Calculated properties

Sr3Ag2PdZn3Ga3 (space group Cm) by vdW-DF2 (remark: doubtful) -> mixing energy relative to SrPdZnGa and SrAgZnGa in the R3m structure 5.267 meV per atom